Calculated properties

We ran HSE06 hybrid DFT on a neutral vacancy on the Sr sublattice in F6PdSr (R-3, #148) (32-atom cell) and found that its theoretical largest energy gap near the Fermi level is 2.846 eV, its theoretical HOMO-LUMO energy gap ΔEHL is 0.000 eV, its total magnetization of the cell is 2 μB and its highest spin moment of any atom is 0.267 μB.
When CSSe2Tl2 (Cc, #9) is calculated with r2SCAN meta-GGA (remark: doubtful), the cell parameter a is 11.20 Å and the length of lattice vector b is 6.872 Å.
When Cl2Co2O3Te (P21/m, #11) is calculated with r²SCAN+rVV10, the average layer spacing d_avg is 7.733 Å.
When the (110) Cu4Ni4Pd surface (I4/mmm, #139) (10.7 Å film) is calculated with DFT-LDA, the electron work function is 5.23 eV.
When an As substitutional on Ge in Ge2Sc5Te2 (Cmce, #64) (1 in 8) is calculated with PET-OMat-S (machine-learned potential), the energy of substitution is -0.58 eV.
When Ru6Ta2Ti3W (Immm, #71) is calculated with DFT (PBEsol), the enthalpy of formation is -0.44 eV per atom.
When a Ta substitutional on W (site 1 of 3) in NbSe6Te2W3 (Pm, #6) (1 in 6) is calculated with r²SCAN+rVV10, the near-Fermi-level density of states (DOS, window half-width ≈ 0.4 eV) is 0.407 states/eV per atom.
We ran Stillinger-Weber (force field) on ordered Zn0.5Cd0.5S (Pm, #6) and found that its formation energy referenced to the R3m phases of CdS and ZnS is 15.55 meV per atom.
We ran DFT-LDA on Al4AsIn2P5 (P3m1, #156) and found that its enthalpy of formation is -0.43 eV per atom.
When the (010) surface of Ga2AlP3 (Cc) (5.8 Å film) is calculated with r2SCAN meta-GGA, the CBM depth below vacuum is 4.92 eV.
When a neutral vacancy on the W sublattice (site 4 of 4) in CN4VW4 (P3m1, #156) (40-atom cell) is calculated with DFT (PBEsol), the near-Fermi-level density of states (DOS, window half-width ≈ 0.4 eV) is 0.339 states/eV per atom.
We ran AM05 on a neutral vacancy on the Pt sublattice (next to 4 Mg and 8 Pt) in AlMgPt6 (P4/mmm, #123) (32-atom cell, from the pure elements) and found that its formation enthalpy is 2.15 eV.
We ran r2SCAN meta-GGA on a neutral Zr-on-Mn antisite in Na2MnZrSe4 (P2/m) (32-atom cell, from the pure elements) (remark: not the ground state) and found that its formation enthalpy is -1.42 eV.
When a Si substitutional on P (site 2 of 3) in Ga4NP3 (R3m, #160) (1 in 12) is calculated with vdW-DF-C09 (remark: doubtful: the moment doesn't fit the electron count, so bands are partly filled on this k-mesh), the total magnetization of the cell is 0.659 μB and the highest spin moment of any atom is 0.182 μB.
We ran HSE06 hybrid DFT on In3Ga4P3As4 (R3m) and found that its theoretical largest energy gap near the Fermi level is 0.698 eV and its theoretical HOMO-LUMO energy gap ΔEHL is 0.698 eV.
We ran MACE-MPA-0 (machine-learned potential) on a neutral C interstitial defect in Ag12GaZn3 (P4/mmm, #123) (32-atom cell, from the pure elements) and found that its formation enthalpy is 3.37 eV.
We ran optB88-vdW on a neutral Zn vacancy in RbAgZnS2 (Cmme) (40-atom cell) (remark: doubtful: the moment doesn't fit the electron count, so bands are partly filled on this k-mesh) and found that its total magnetization of the cell is 0.829 μB and its highest spin moment of any atom is 0.130 μB.
We ran DFT (PBEsol) on an As substitutional on O (1-fold site) in tetragonal perovskite O3PbTi (1 in 18) (remark: doubtful: the moment doesn't fit the electron count, so bands are partly filled on this k-mesh) and found that its total magnetization of the cell is 0.861 μB and its highest spin moment of any atom is 0.234 μB.
We ran r²SCAN+rVV10 on LaZnNiGe2 (I-4m2) and found that its near-Fermi-level density of states (DOS, window half-width ≈ 0.4 eV) is 0.307 states/eV per atom.
When Cl5Cs2Tl3 (C2/m, #12) is calculated with DFT-LDA (remark: doubtful: it includes the strain energy of another functional's geometry), the enthalpy of formation is -1.47 eV per atom.
We ran MS1 on a neutral vacancy on the Pd sublattice (site 1 of 4) in In3Pd7 (C2/m, #12) (30-atom cell) and found that its near-Fermi-level density of states (DOS, window half-width ≈ 0.4 eV) is 0.373 states/eV per atom.
We ran N12-SX on the (110) surface of Cs2LuAgF6 (Fm-3m) (9.7 Å film) and found that its theoretical lowest direct bandgap is 3.861 eV.
We ran HSE06 hybrid DFT on a neutral vacancy on the Si sublattice (site 8 of 11) in CGe4Si11 (Pm, #6) (32-atom cell) and found that its near-Fermi-level density of states (DOS, window half-width ≈ 0.4 eV) is 0.112 states/eV per atom.
When a neutral vacancy on the Ga sublattice (13-fold site) in Ga2Ir (P-62m, #189) (27-atom cell) is calculated with r2SCAN meta-GGA, the mean radial displacement of the defect's first coordination shell (positive outward) is -0.043 Å and the displacement d_max of the most displaced host atom is 0.225 Å.